Simulation summary

Calculations on monoclinic CoCuIn2Se5 (Pc) with r2SCAN+rVV10 yield a maximum local magnetic moment of 2.25 Bohr magnetons, a J_s of 0.00 T, a magnitude of the spin polarisation P at the Fermi energy of 0.00 % and a magnetic energy difference ΔE = E_other − E_FM (lowest-energy other order) of -49 meV per magnetic atom.